Computed values

Be2AuCrO4 (R-3m) by r2SCAN+U → theoretical density 7.36 g cm⁻³, signed distance to the hull of all other phases (positive above) 62 meV per atom
tetragonal MnRb₂Cl₅ (P4/mmm) by r2SCAN+U+rVV10 → theoretical density 2.84 g cm⁻³
rhombohedral VLiF₃ (R3c) by r2SCAN+U → theoretical density 3.51 g cm⁻³, signed distance to the hull of all other phases (positive above) 23 meV per atom
hexagonal Ni₃Ta₃B₂P (P6̄) by DFT-PBE → theoretical density 12.08 g cm⁻³, signed distance to the hull of all other phases (positive above) 90 meV per atom, E_coh 6.66 eV atom⁻¹, electronic density of states at the Fermi level N(EF) 0.72 per eV per atom
Tl2TiCl6 (Fm-3m) by DFT-r2SCAN → theoretical density 4.65 g cm⁻³, signed distance to the hull of all other phases (positive above) -73 meV per atom, E_coh 3.47 eV atom⁻¹
L10 IrV (P4/mmm) by DFT-PBE → theoretical density 14.53 g cm⁻³, signed distance to the hull of all other phases (positive above) 27 meV per atom, E_coh 6.86 eV atom⁻¹, electronic density of states at the Fermi level N(EF) 1.12 per eV per atom
monoclinic GdBaRbH₆ (P2₁) by DFT-r2SCAN → theoretical density 4.49 g cm⁻³, signed distance to the hull of all other phases (positive above) 33 meV per atom, E_coh 2.85 eV atom⁻¹
graphite (carbon) (P6₃/mmc) by r2SCAN+rVV10 → theoretical density 2.29 g cm⁻³, signed distance to the hull of all other phases (positive above) 0 meV per atom, E_coh 7.71 eV atom⁻¹, electronic density of states at the Fermi level N(EF) 0.00 per eV per atom; vs experimental value: density = 3.52 g/cm³ (hexagonal diamond (lonsdaleite, 2H), theoretical density from lattice constants), cohesive energy = 715 kJ/mol (graphite, enthalpy of sublimation)
rhombohedral Cr₂H₉N₃ (R3m) by r2SCAN+rVV10 → theoretical density 1.99 g cm⁻³, E_coh 3.37 eV atom⁻¹
hexagonal hafnium tribromide (P6₃/mcm) by rVV10 → theoretical density 5.71 g cm⁻³, electronic density of states at the Fermi level N(EF) 0.48 per eV per atom
rhombohedral AlLaF₆ (R3̄m) by DFT-PBEsol → theoretical density 5.09 g cm⁻³
KSnSb (P63mc) by r2SCAN+rVV10 → theoretical density 4.26 g cm⁻³, signed distance to the hull of all other phases (positive above) 28 meV per atom, E_coh 2.80 eV atom⁻¹
orthorhombic MnBe₃N₄ (Pmn2₁) by DFT-PBE → theoretical density 3.46 g cm⁻³, E_coh 5.09 eV atom⁻¹, electronic density of states at the Fermi level N(EF) 0.32 per eV per atom
tetragonal RuUSb₂ (P4/nmm) by DFT-r2SCAN → theoretical density 10.56 g cm⁻³, signed distance to the hull of all other phases (positive above) -16 meV per atom, E_coh 4.73 eV atom⁻¹, electronic density of states at the Fermi level N(EF) 0.68 per eV per atom
tetragonal TiBa₃S₅ (I4/mcm) by DFT-PBE → theoretical density 4.08 g cm⁻³, signed distance to the hull of all other phases (positive above) 1 meV per atom, E_coh 4.83 eV atom⁻¹
trigonal W₃Se₄Br₄ (P3m1) by r2SCAN+rVV10 → theoretical density 7.56 g cm⁻³, signed distance to the hull of all other phases (positive above) -45 meV per atom, E_coh 4.44 eV atom⁻¹
orthorhombic beryllium carbonate (Ama2) by DFT-r2SCAN → theoretical density 2.22 g cm⁻³, signed distance to the hull of all other phases (positive above) 14 meV per atom, E_coh 6.03 eV atom⁻¹
rhombohedral CoZn₂Cs₃F₉ (R3̄m) by r2SCAN+U → theoretical density 5.09 g cm⁻³, signed distance to the hull of all other phases (positive above) 8 meV per atom
C15 Bi₂Cs, no spin by DFT-r2SCAN → theoretical density 7.81 g cm⁻³, E_coh 2.10 eV atom⁻¹, electronic density of states at the Fermi level N(EF) 0.442 per eV per atom
PdCrO2 (R-3m) by DFT-r2SCAN → theoretical density 7.08 g cm⁻³, signed distance to the hull of all other phases (positive above) -23 meV per atom, E_coh 5.01 eV atom⁻¹, electronic density of states at the Fermi level N(EF) 0.13 per eV per atom
hexagonal ReTaB (P6̄2m), no spin by DFT-PBE → theoretical density 16.47 g cm⁻³, E_coh 7.95 eV atom⁻¹, electronic density of states at the Fermi level N(EF) 0.25 per eV per atom
monoclinic SnCr₂Mo₃V₄ (Cm) by DFT-PBE → theoretical density 8.22 g cm⁻³, signed distance to the hull of all other phases (positive above) 67 meV per atom, E_coh 5.20 eV atom⁻¹, electronic density of states at the Fermi level N(EF) 0.72 per eV per atom
orthorhombic ZrHfN₃ (Pbam) by DFT-r2SCAN → theoretical density 7.98 g cm⁻³, signed distance to the hull of all other phases (positive above) 178 meV per atom, E_coh 6.83 eV atom⁻¹
cubic sodium selenate (Fd3̄m) by DFT-r2SCAN → theoretical density 3.64 g cm⁻³, signed distance to the hull of all other phases (positive above) 55 meV per atom, E_coh 3.73 eV atom⁻¹; vs experimental value: Na2SeO4 (Fddd): density = 3213 kg/m³, or 3.213 g/cm³ (290 K)